First-principles data

Calculations on O/Cu(111) with 18.2 O atoms nm⁻² adsorbed on the originally clean surface (0.66 nm² cell) with RPBE//r2SCAN+rVV10 (remark: a rebuilt layer, which a real surface needn't reach; r2SCAN+rVV10 missed its lab check on level shifts; r2SCAN+rVV10's magnetism here may be an artefact) yield a work function of 4.81 eV and a change in work function from the unmodified surface of 0.15 eV.
With r2SCAN+rVV10, we obtain for a full inhibitor layer of butanal (bound by butanal → C4H7O* + ½ H2) on bare Ru(0001) surface (1.57 nm² cell, 3.8 molecules per nm²) a work function of 3.73 eV.
Calculations on an inhibitor layer of CF3C2H4SH (bound by CF3C2H4SH → C3H4SF3* + ½ H2) on bare W(110) surface (1.48 nm² cell, 0.7 molecules per nm²) with r2SCAN+rVV10 (remark: its electronic state is in doubt) yield a work function of 4.89 eV.
With r2SCAN meta-GGA, we obtain for a free-standing 0.56 nm diameter [111] nanowire of Au (Fm-3m) (10 atoms per repeat) (remark: this method missed its lab check on elements' work functions; partly reconstructed from the ideal cut) a work function of 5.17 eV.
With RPBE on rescaled r2SCAN geometries, we obtain for a freestanding 0.45 nm thick membrane with (112) surface orientation, made of TaAs (I4_1md, No. 109) (4 atomic layers, unlike faces with the top one Ta-terminated) (remark: this method missed its lab check on elements' work functions; counted from a Fermi level inside its gap) a work function (mean of the top and bottom faces) of 4.33 eV.
Calculations on pseudomorphic Ru on monolayer MoS2 (3 monolayers) with r2SCAN+rVV10 yield a work function of 4.25 eV, a shortest distance from the first layer to substrate S of 2.22 Å, a Bader charge per atom of the first layer of 0.17 e, a magnitude of the top layer's Hirshfeld spin moment per atom of 1.79 μB and a top layer's d-band centre relative to the Fermi level of -1.36 eV.
Calculations on acac-covered CoAl(110) with Al/Co termination (1.6 nm² cell, acac: acetylacetonate) with rev-vdW-DF2 (remark: the surface itself rearranges) yield a work function (3.8 per nm²) of 2.90 eV and a mean Bader charge per adsorbate (3.8 per nm²) of -1.59 e.
Calculations on Mo(110), with half a layer of O in threefold hollows (2×1) (1.12 nm² cell) with r2SCAN+rVV10 yield a work function of 5.17 eV.
With rev-vdW-DF2//r2SCAN+rVV10, we obtain for H/Ni(100) with 1.0 H atoms nm⁻² adsorbed on the originally clean surface (0.96 nm² cell) (remark: r2SCAN+rVV10 missed its lab check on level shifts) a work function of 5.21 eV and a change in work function from the unmodified surface of 0.01 eV.
With rev-vdW-DF2, we obtain for an adsorbed layer of CH3C on Si-terminated CoSi2(111) (1.12 nm² cell) (remark: the surface itself rearranges) a work function (7.2 per nm²) of 3.94 eV, a mean Bader charge per adsorbate (7.2 per nm²) of -1.41 e, a work function (8.1 per nm²) of 3.84 eV and a mean Bader charge per adsorbate (8.1 per nm²) of -1.49 e.
Calculations on pseudomorphic Nb/Ti(0001) (2 monolayers) with r2SCAN+rVV10 (remark: the slab's magnetism may be an artefact) yield a work function of 4.73 eV, a shortest distance from the first layer to substrate Ti of 2.79 Å, a magnitude of the top layer's Hirshfeld spin moment per atom of 0.00 μB and a top layer's d-band centre relative to the Fermi level of 0.89 eV.
With r2SCAN+rVV10, we obtain for lone Na atom on a substrate-free pristine 1T-TiS2 single layer (where it lands, in a periodic sheet of 48 atoms) a work function (on the atom's side) of 4.68 eV.
Calculations on OH adlayer on the Ru/Si-terminated RuSi(110) surface (CsCl structure) (0.97 nm² cell) with rev-vdW-DF2 (remark: at best metastable in rev-vdW-DF2; lies above a mixture of thinner and denser layers in rev-vdW-DF2) yield a work function (12.3 per nm²) of 4.57 eV and a mean Bader charge per adsorbate (12.3 per nm²) of -0.73 e.
With rev-vdW-DF2, we obtain for an adsorbed NH layer on the Si-terminated (021) surface of C49-phase TiSi2 (lattice constants a < c < b) (1.36 nm² cell) (remark: the surface itself rearranges; lies above a mixture of thinner and denser layers in rev-vdW-DF2) a work function (9.6 per nm²) of 3.37 eV, a mean Bader charge per adsorbate (9.6 per nm²) of -1.41 e, a work function (11.1 per nm²) of 3.17 eV and a mean Bader charge per adsorbate (11.1 per nm²) of -1.43 e.
With rev-vdW-DF2, we obtain for OH on Al3Sc(111) with mixed Al/Sc termination (1.16 nm² cell) a work function (0.9 per nm²) of 4.04 eV, a mean Bader charge per adsorbate (0.9 per nm²) of -0.94 e, a work function (3.4 per nm²) of 3.28 eV, a mean Bader charge per adsorbate (3.4 per nm²) of -0.93 e, a work function (6.9 per nm²) of 2.87 eV and a mean Bader charge per adsorbate (6.9 per nm²) of -0.90 e.
With rev-vdW-DF2, we obtain for iridium (211) substrate carrying an adsorbed layer of atomic carbon (1.09 nm² cell) (remark: the surface itself rearranges) a work function (16.4 per nm²) of 5.77 eV, a mean Bader charge per adsorbate (16.4 per nm²) of -0.47 e, a work function (17.4 per nm²) of 5.83 eV and a mean Bader charge per adsorbate (17.4 per nm²) of -0.47 e.
Calculations on pseudomorphic Au/Fe(100) (2 monolayers) with r2SCAN+rVV10 yield a work function of 5.17 eV, a shortest distance from the first layer to substrate Fe of 2.70 Å, a Bader charge per atom of the first layer of -0.31 e, a magnitude of the top layer's Hirshfeld spin moment per atom of 0.01 μB and a top layer's d-band centre relative to the Fermi level of -3.58 eV.
Calculations on Si/Ti-terminated Ti5Si3(0001) with an adlayer of I atoms (1.44 nm² cell) with rev-vdW-DF2 yield a work function (7.6 per nm²) of 4.71 eV, a mean Bader charge per adsorbate (7.6 per nm²) of -0.43 e, a work function (9.0 per nm²) of 4.90 eV and a mean Bader charge per adsorbate (9.0 per nm²) of -0.39 e.
With r2SCAN+rVV10, we obtain for pseudomorphic Au/Ir(100) (3 monolayers) a work function of 5.30 eV, a shortest distance from the first layer to substrate Ir of 2.88 Å, a Bader charge per atom of the first layer of -0.04 e, a magnitude of the top layer's Hirshfeld spin moment per atom of 0.00 μB and a top layer's d-band centre relative to the Fermi level of -3.72 eV.
Calculations on a freestanding [001]-oriented nanowire, 0.48 nm in diameter, of CuAl2 (I4/mcm, No. 140) (6 atoms per repeat, as Al4Cu2) with RPBE on rescaled r2SCAN geometries (remark: this method missed its lab check on elements' work functions; counted from a Fermi level inside its gap) yield a work function of 4.03 eV.
Calculations on pseudomorphic Ru on monolayer h-BN (2 monolayers) with r2SCAN+rVV10 yield a work function of 5.28 eV, a shortest distance from the first layer to substrate N of 3.27 Å, a Bader charge per atom of the first layer of 0.00 e, a magnitude of the top layer's Hirshfeld spin moment per atom of 0.00 μB and a top layer's d-band centre relative to the Fermi level of -1.99 eV.
Calculations on pseudomorphic Mo/Ta(100) (1 monolayer) with r2SCAN+rVV10 yield a work function of 3.72 eV, a shortest distance from the first layer to substrate Ta of 2.67 Å, a Bader charge per atom of the first layer of -0.50 e, a magnitude of the top layer's Hirshfeld spin moment per atom of 0.86 μB and a top layer's d-band centre relative to the Fermi level of 0.24 eV.
With rev-vdW-DF2, we obtain for an adlayer of atomic Si on Ni/Si-terminated NiSi(010) (axes b < a < c) (1.16 nm² cell) (remark: lies above a mixture of thinner and denser layers in rev-vdW-DF2) a work function (10.4 per nm²) of 4.62 eV and a mean Bader charge per adsorbate (10.4 per nm²) of 0.11 e.
Calculations on a freestanding 0.79 nm thick membrane with (001) surface orientation, made of Mo2N (I4_1/amd, No. 141) (12 atomic layers) with r2SCAN meta-GGA (remark: this method missed its lab check on elements' work functions) yield a work function of 3.66 eV.
With r2SCAN+rVV10, we obtain for Br/Al(111) with 3.6 Br atoms nm⁻² adsorbed on the originally clean surface (0.83 nm² cell) (remark: this method missed its lab check on level shifts) a work function of 4.99 eV and a change in work function from the unmodified surface of 0.80 eV.
Calculations on NH2 adsorbed on Rh(211) (1.07 nm² cell) with rev-vdW-DF2 (remark: lies above a mixture of thinner and denser layers in rev-vdW-DF2) yield a work function (16.9 per nm²) of 3.37 eV and a mean Bader charge per adsorbate (16.9 per nm²) of -0.26 e.
With r2SCAN+rVV10, we obtain for single Cu atom on suspended single-layer 1T-TiS2 with one V_S in the top face (where it lands from above, in a periodic sheet of 47 atoms) a work function (on the atom's side) of 5.59 eV.
Calculations on single Zr atom on unsupported graphene with a six-carbon pore, one hexagon in size, whose 6 pore-edge atoms are substituted by N (where it lands, in a periodic sheet of 66 atoms) with r2SCAN+rVV10 yield a work function (on the atom's side) of 4.14 eV.
Calculations on a free-standing 0.33 nm thick (100) film of TiSi (Pnma) (4 atomic layers, both faces Ti-terminated and cut 0.86 Å above the next Si layer) with r2SCAN meta-GGA (remark: this method missed its lab check on elements' work functions) yield a work function of 3.17 eV.
Calculations on Cl/RhSi(011) with Si termination (MnP-type, b < a < c setting) (1.58 nm² cell) with rev-vdW-DF2 yield a work function (8.8 per nm²) of 6.07 eV, a mean Bader charge per adsorbate (8.8 per nm²) of -0.55 e, a work function (10.1 per nm²) of 6.07 eV and a mean Bader charge per adsorbate (10.1 per nm²) of -0.53 e.
Calculations on Br/Pt(111) with 5.0 Br atoms nm⁻² adsorbed on the originally clean surface (0.80 nm² cell) with rev-vdW-DF2//r2SCAN+rVV10 (remark: r2SCAN+rVV10 missed its lab check on level shifts; r2SCAN+rVV10's magnetism here may be an artefact) yield a work function of 5.24 eV and a change in work function from the unmodified surface of -0.68 eV.
With RPBE//r2SCAN+rVV10, we obtain for initially bare TiN(100), after replacing 2.8 N per nm² by 2 O each (0.71 nm² cell) (remark: a rebuilt layer, which a real surface needn't reach) a work function of 4.88 eV and a change in work function from the unmodified surface of 2.24 eV.